* hydrogen-passivated silicon (111) surface, reaction GeH4(g) + H* → GeH3* + H2(g) (exchange with a surface group; the molecule's Ge atom gives one of its own H atoms to the leaving group, and takes the surface's) at a surface Si atom, surface supercell of 1.15 nm²: RPBE//r2SCAN+rVV10 (remark: not checked against measurements; the saddle covers only part of the step) forward reaction barrier from the adsorbed state 1.98 eV, ΔETS with reactants at infinite separation as reference 2.07 eV, ΔE‡_rev (adsorbed products) 2.13 eV, energetic span δE, max(Ej − Ei) with state j after state i, desorption included 2.07 eV
* amorphous Si3N4 surface with 4.3 NH2 nm⁻² and 4.3 NH nm⁻², reaction APTES → SiC9H23NO3* (in which the surface's N-Si bond parts; APTES = (3-aminopropyl)triethoxysilane), supercell area of 1.16 nm²: rev-vdW-DF2//r2SCAN+rVV10 (remark: r2SCAN+rVV10 missed its lab check on barriers; crowded by its periodic images; its edge-sharing tetrahedra may be unusually reactive; one patch of a glass that a learned potential made; the slab has a lower form) transition-state energy relative to the adsorbed state 1.47 eV
* bare TiN(100), reaction [C4H9S]* + Ru(EtCp)(dmpd) → dmpd* + [C4H9S]Ru(EtCp) (Ru(EtCp)(dmpd) = (2,4-dimethylpentadienyl)(ethylcyclopentadienyl)ruthenium) at a full inhibitor layer of butanethiol (bound by BuSH → C4H9S* + ½ H2; 5.6 per nm²), less one molecule per cell,, 1.78 nm² cell: r2SCAN+rVV10 (remark: not checked against measurements; from a constrained structure, not a true saddle; its electronic state is in doubt; the reference layer relaxed to a lower form) transition-state energy relative to the adsorbed state 5.78 eV
* α-cristobalite SiO2 cut along the (101) plane and hydroxylated to 4.9 Q³ Si–OH groups per nm², etch step (*O)Si(OH)3 + H2O(g) → *OH + Si(OH)4(g) (H2O breaking the last Si-O back bond, with a neighbouring group of the surface as the proton's relay; once the site has reacted with 2 H2O), in-plane cell area of 1.63 nm²: RPBE//r2SCAN+rVV10 (remark: r2SCAN+rVV10 missed its lab check on barriers) ΔE‡ relative to the adsorbed reactants 1.79 eV, saddle-point energy relative to the separated-reactant asymptote 1.44 eV, ΔE‡_rev (adsorbed products → TS) 1.77 eV
* clean Si(001)-2×1, with one C atom in the nearest like top site that isn't bonded to the site, reaction BH3(g) → BH2* + H* (dissociative adsorption) at the two atoms of one dimer (bare Si and bare Si), 2.36 nm² cell: HSE06-D3(BJ)//r2SCAN+rVV10 (remark: r2SCAN+rVV10 missed its lab check on barriers) forward reaction barrier from the adsorbed state 0.07 eV, ΔETS with reactants at infinite separation as reference -2.08 eV, reverse barrier height Eb,rev 0.02 eV
* chlorinated monoclinic HfO2(-111), with 2.3 terminal Cl and 6.9 bridging Cl per nm², reaction Cl* + MoOCl4 → MoOCl5* (bound by one of its O in the place of that Cl), 1.31 nm² cell: rev-vdW-DF2//r2SCAN+rVV10 (remark: r2SCAN+rVV10 missed its lab check on barriers; includes the strain of a crowded layer) transition-state energy relative to the adsorbed state 0.89 eV, ΔE‡ relative to the separated reactants 0.37 eV
* otherwise H-covered Si(001)-2×1, reaction SiH2CH3* + H* → SiH2* + CH4(g) (elimination from an adsorbed fragment; the group's CH3 leaves with the other site's H) at neighbouring atoms of two dimers in one row (Ge-SiH2CH3 and Ge-H), 2.36 nm² cell: RPBE//r2SCAN+rVV10 (remark: not checked against measurements) forward activation energy 2.57 eV
* bare GaN(10-10) surface, reaction Mg (adatom) + Ga (top layer) → Mg (top layer) + Ga (adatom) (an adatom's exchange into the top layer), surface supercell of 1.32 nm²: r2SCAN+rVV10 (remark: not checked against measurements) forward activation energy 0.67 eV, reverse barrier height Eb,rev 1.64 eV
* amorphous Al2O3 with 7.2 OH per nm², reaction C4H4N* + H* → pyrrole at a full inhibitor layer of pyrrole (bound by pyrrole + OH* → C4H4N* + H2O; 2.7 per nm²), 1.11 nm² cell: optB88-vdW//r2SCAN+rVV10 (remark: r2SCAN+rVV10 missed its lab check on layers' densities and losses; one patch of a glass that a learned potential made; the slab has a lower form) barrier height 0.58 eV, ΔE_rxn to the adsorbed products -0.23 eV, reaction energy to the separated products 0.48 eV, ΔE_des (gaseous product) 0.70 eV
* bare tungsten(110), reaction SiMe2(nBu)(NMe2) → C8H20NSi* + H* (by C-H scission; SiMe2(nBu)(NMe2) = butyl(dimethylamino)dimethylsilane), supercell area of 1.13 nm²: optB88-vdW//r2SCAN+rVV10 (remark: r2SCAN+rVV10 missed its lab check on barriers; crowded by its periodic images) transition-state energy relative to the adsorbed state 0.41 eV, ΔE‡ relative to the separated reactants -1.08 eV
* otherwise H-terminated Ge(001)-(2×1), reaction SiH3* + H* → SiH2* + H2(g) (elimination from an adsorbed fragment; the group's H leaves with the other site's H) at the two atoms of one dimer (Ge-SiH3 and Ge-H), surface supercell of 2.56 nm²: RPBE//r2SCAN+rVV10 (remark: not checked against measurements; a spin crossing wasn't calculated) forward activation energy 2.14 eV, energetic span δE, max(Ej − Ei) with state j after state i, desorption included 2.14 eV
* hydroxylated monoclinic ZrO2(-111) with 4.5 bridging OH nm⁻², reaction O-H* + Zr(NMe2)4 → O-Zr(NMe2)3* + HNMe2 (Zr(NMe2)4 = tetrakis(dimethylamido)zirconium), supercell area of 1.33 nm²: optB88-vdW//r2SCAN+rVV10 (remark: r2SCAN+rVV10 missed its lab check on barriers; a lower path may exist; includes a rearrangement of the surface) transition-state energy relative to the adsorbed state 0.49 eV
* Cu(100), with half a layer of Cl in fourfold hollows (c(2×2)), reaction BuSH → SBu* + H* (by S-H scission, on the surface's metal atoms; BuSH = butanethiol), supercell area of 1.01 nm²: RPBE//r2SCAN+rVV10 (remark: r2SCAN+rVV10 missed its lab check on barriers; other bonds change too) transition-state energy relative to the adsorbed state 2.25 eV, ΔE‡ relative to the separated reactants 2.54 eV